First-principles data

According to r²SCAN+rVV10 on rescaled r²SCAN geometries, AuAl2 (space group Fm-3m) has a formation enthalpy of -0.5 eV per atom. Measurements on it find a formation enthalpy of -30.2 kcal/mol (298 K).
According to optB86b-vdW on r²SCAN geometries, tetragonal W$_2$N (space group I4$_1$/amd) has a formation enthalpy of -0.2 eV per atom. In the lab, W2N (Fm-3m) shows a formation enthalpy of -17 kcal/mol (298 K).
According to rev-vdW-DF2, fluorite-type CoSi$_2$ (space group Fm-3m) has a formation enthalpy of -0.4 eV per atom. Measurements on CoSi2 (Fm-3m) find a formation enthalpy of -102.9 kJ/mol.
At the rev-vdW-DF2 level, hexagonal HfCl$_3$ (space group P6$_3$/mcm) (remark: not checked against measurements; has imaginary modes; open d shells are described poorly without a U) shows a formation enthalpy of -1.8 eV per atom. Experimentally, HfCl3 (phase not stated) has a formation enthalpy of -778 kJ/mol.
At the optB88-vdW//rev-vdW-DF2 level, CsCl-type RuSi shows a formation enthalpy of -0.5 eV per atom. When RuSi (phase not stated) is measured, the formation enthalpy is -15.9 kcal/mol (298 K).
According to rev-vdW-DF2, CdCl2-type NiCl2 (space group R-3m) (remark: not checked against measurements; open d shells are described poorly without a U) has a formation enthalpy of -0.8 eV per atom. Experimentally, it has a formation enthalpy of -305 kJ/mol, or -1.05 eV/atom (trigonal, 298 K).
At the RPBE//rev-vdW-DF2 level, orthorhombic Al$_3$Ni (space group Pnma) shows a formation enthalpy of -0.4 eV per atom. In the lab, Al3Ni (Pnma) shows a formation enthalpy of -150.6 kJ/mol.
At the r2SCAN meta-GGA level, cubic TiN (space group Fm-3m) shows a formation enthalpy of -1.9 eV per atom. Measurements on it find a formation enthalpy of -1.7508 eV/atom (298 K).
According to r²SCAN+rVV10//rev-vdW-DF2, cubic Nb$_4$C$_3$ (space group Pm-3m) (remark: not checked against measurements; has imaginary modes) has a formation enthalpy of -0.5 eV per atom.
At the rev-vdW-DF2 level, orthorhombic TiF$_4$ (space group Pnma) (remark: not checked against measurements; has imaginary modes) shows a formation enthalpy of -3.4 eV per atom. In the lab, TiF4 (Pnma) shows a formation enthalpy of -1649 kJ/mol (298 K, fluorine bomb calorimetry).
According to RPBE//rev-vdW-DF2, C14 Al$_2$Hf (space group P6$_3$/mmc) has a formation enthalpy of -0.4 eV per atom.
According to rev-vdW-DF2, RhZn13 (space group C2/m) (remark: not checked against measurements) has a formation enthalpy of -0.1 eV per atom.